First-principles data

CCSD(T)//ωB97X-D3(BJ) run on gaseous SiHCl2Br, name: bromodichlorosilane (remark: not checked against measurements) finished: EA_adiab = 0.60 eV, vertical electron detachment energy of the anion = 2.63 eV
r²SCAN-D4//ωB97X-D3(BJ) run on gaseous Si(nBu)F3, name: butyltrifluorosilane (remark: this method's mean absolute error is over its lab check's limit; the ion is at best metastable; a dipole-bound anion wouldn't show in this basis) finished: EA_adiab = -0.76 eV
B2GP-PLYP-D3(BJ)//ωB97X-D3(BJ) run on gaseous Y(EtCp), name: (ethylcyclopentadienyl)yttrium (remark: not checked against measurements; a ground state's spin is unsure; spin-contaminated) finished: EA_adiab = 0.28 eV
CCSD(T)//ωB97X-D3(BJ) run on gaseous TiF2(NH2), name: amidodifluorotitanium (remark: not checked against measurements; a ground state's spin is unsure) finished: EA_adiab = 0.48 eV, vertical electron detachment energy of the anion = 0.92 eV
PBE0-D3(BJ)//ωB97X-D3(BJ) run on gaseous GeH3(SiH3), name: (silyl)germane (remark: not checked against measurements; the ion is at best metastable) finished: EA_adiab = -0.29 eV, vertical electron detachment energy of the anion = 0.96 eV
ωB97M-V//ωB97X-D3(BJ) run on gaseous BH(SiMe3), name: hydrido(trimethylsilyl)boron (remark: not checked against measurements) finished: EA_adiab = 0.86 eV
ωB97M-V//ωB97X-D3(BJ) run on gaseous (CH3)3CCO (remark: not checked against measurements) finished: EA_adiab = 0.50 eV
r²SCAN-D4//ωB97X-D3(BJ) run on gaseous HfEt(NMe2)3, name: tris(dimethylamido)(ethyl)hafnium (remark: not checked against measurements; the ion is at best metastable) finished: EA_adiab = -0.53 eV, vertical electron detachment energy of the anion = 0.46 eV
ωB97M-V//ωB97X-D3(BJ) run on gaseous SbMe(NHMe), name: methyl(methylamido)antimony (remark: not checked against measurements) finished: EA_adiab = 0.87 eV
ωB97M-V//ωB97X-D3(BJ) run on gaseous WCl4(SMe2), name: tetrachloro(dimethyl sulfide)tungsten (remark: not checked against measurements) finished: EA_adiab = 2.16 eV
PBE0-D3(BJ)//ωB97X-D3(BJ) run on gaseous NbMe, name: methylniobium (remark: not checked against measurements; a ground state's spin is unsure) finished: EA_adiab = 0.49 eV, vertical electron detachment energy of the anion = 0.49 eV
ωB97M-V//ωB97X-D3(BJ) run on gaseous C4H7O (SMILES [CH]1CCCO1) (remark: not checked against measurements; the ion is at best metastable) finished: EA_adiab = -0.18 eV
r²SCAN-D4//ωB97X-D3(BJ) run on gaseous CoMe, name: methylcobalt (remark: not checked against measurements; a ground state's spin is unsure) finished: EA_adiab = 0.67 eV, vertical electron detachment energy of the anion = 0.75 eV
ωB97M-V//ωB97X-D3(BJ) run on gaseous AlMeBr2, name: dibromo(methyl)aluminium (remark: not checked against measurements) finished: EA_adiab = 0.87 eV, vertical electron detachment energy of the anion = 1.96 eV
B2GP-PLYP-D3(BJ)//ωB97X-D3(BJ) run on gaseous CF3CHFCHF2, name: 1,1,1,2,3,3-hexafluoropropane (remark: not checked against measurements) finished: adiabatic electron affinity (anion optimises to a greatly stretched structure) = 0.09 eV, vertical detachment energy of the anion (strongly elongated geometry) = 3.18 eV
PBE0-D3(BJ)//ωB97X-D3(BJ) run on gaseous mmp, name: 1-methoxy-2-methyl-2-propoxyl radical (remark: this method's mean absolute error is over its lab check's limit) finished: EA_adiab = 1.79 eV
PBE0-D3(BJ)//ωB97X-D3(BJ) run on gaseous HN3, name: hydrazoic acid (remark: this method's mean absolute error is over its lab check's limit; the ion is at best metastable) finished: EA_adiab = -0.08 eV
B2GP-PLYP-D3(BJ)//ωB97X-D3(BJ) run on gaseous GaH3(thf), name: trihydrido(tetrahydrofuran)gallium (remark: not checked against measurements; the ion is at best metastable; a dipole-bound anion wouldn't show in this basis) finished: adiabatic electron affinity (optimised anion fragmented but still loosely held together) = -0.27 eV
B2GP-PLYP-D3(BJ)//ωB97X-D3(BJ) run on gaseous IrH2, name: iridium dihydride (remark: not checked against measurements; a ground state's spin is unsure) finished: EA_adiab = 1.02 eV, vertical electron detachment energy of the anion = 1.01 eV
r²SCAN-D4//ωB97X-D3(BJ) run on gaseous SeCl4, name: selenium tetrachloride (remark: this method's mean absolute error is over its lab check's limit) finished: EA_adiab = 3.82 eV
r²SCAN-D4//ωB97X-D3(BJ) run on gaseous ZnEt(OEt), name: ethoxo(ethyl)zinc (remark: not checked against measurements; the ion is at best metastable) finished: EA_adiab = 0.00 eV, vertical electron detachment energy of the anion = 0.88 eV
ωB97M-V//ωB97X-D3(BJ) run on gaseous HfH(iPr)3, name: hydridotriisopropylhafnium (remark: not checked against measurements; the ion is at best metastable) finished: EA_adiab = -0.14 eV, vertical electron detachment energy of the anion = 0.48 eV
B2GP-PLYP-D3(BJ)//ωB97X-D3(BJ) run on gaseous SbH2(SiH3), name: dihydrido(silyl)antimony (remark: not checked against measurements; the ion is at best metastable) finished: EA_adiab = -0.20 eV, vertical electron detachment energy of the anion = 0.80 eV
ωB97M-V//ωB97X-D3(BJ) run on gaseous C6H11 (SMILES [CH]1CCCCC1) (remark: not checked against measurements; the ion is at best metastable) finished: EA_adiab = -0.03 eV